## alpha-quartz SiO2 (P3221), Ga substituting for Si, 1 in 9
DFT (PBE) results
cell parameter a: 5.087 angstrom
lattice parameter c: 5.551 angstrom
mean distance between the dopant and its 4 nearest neighbours: 1.829 angstrom
ΔV_atom/V_atom: 3.615 %

## Al3As2Sb (Imm2)
DFT (PBEsol) results
cell parameter a: 4.134 angstrom
cell length b: 12.39 angstrom
lattice parameter c: 5.835 angstrom

## Nb2CIn MAX phase, Ti_Nb defect, substituted fraction x = 1/16
DFT (r2SCAN) results
cell parameter a: 3.180 angstrom
lattice parameter c: 14.41 angstrom
mean distance between the dopant and its 3 nearest neighbours: 2.138 angstrom
ΔV_atom/V_atom: -0.386 %

## WAlN2 (P3m1)
DFT (PBE) results
cell parameter a: 2.997 angstrom
lattice parameter c: 5.804 angstrom
density: 8.783 g/cm3
mean nearest-neighbour distance: 1.908 angstrom
minimum interatomic distance: 1.853 angstrom

## Cu2Ga2SSe3 (C2)
DFT (PBE) results
cell parameter a: 12.44 angstrom
cell length b: 5.620 angstrom
lattice parameter c: 5.604 angstrom

## WMoS2Se2 (P3m1), Cl_Se defect (site 1 of 4), 8.33% Cl-doped
PBE+D3(BJ) results
cell parameter a: 3.201 angstrom
lattice parameter c: 24.87 angstrom
mean distance between the dopant and its 3 nearest neighbours: 2.487 angstrom
ΔV_atom/V_atom: -0.753 %

## WSSe (P3m1), As_S defect (site 2 of 4), substituted fraction x = 1/12
r2SCAN+D3(BJ) results
cell parameter a: 3.245 angstrom
lattice parameter c: 25.24 angstrom
mean distance between the dopant and its 3 nearest neighbours: 2.539 angstrom
ΔV_atom/V_atom: -0.168 %

## MgZn2O3 (P3m1)
DFT (PBE) results
cell parameter a: 3.268 angstrom
lattice parameter c: 7.965 angstrom
density: 4.578 g/cm3
mean nearest-neighbour distance: 1.993 angstrom
minimum interatomic distance: 1.986 angstrom

## beta-Si3N4 (P63/m), C substituting for N (site 2 of 2), 6.25% C
DFT (PBEsol) results
cell parameter a: 7.642 angstrom
lattice parameter c: 2.929 angstrom
mean distance between the dopant and its 3 nearest neighbours: 1.803 angstrom
ΔV_atom/V_atom: 1.309 %

## Mg3ZnTe4 (P-43m)
DFT (PBE) results
cell parameter a: 6.428 angstrom

## Pt4Se7Te, 2D form
DFT (PBEsol) results
cell parameter a: 3.767 angstrom
cell length b: 6.515 angstrom
thickness excluding van der Waals radii: 7.747 angstrom

## MgCdZn2O4 (Amm2), Ag_Cd defect, 25% Ag-doped
DFT (PBE) results
cell parameter a: 3.317 angstrom
cell length b: 7.988 angstrom
lattice parameter c: 8.391 angstrom
mean distance between the dopant and its 4 nearest neighbours: 2.235 angstrom
ΔV_atom/V_atom: -0.343 %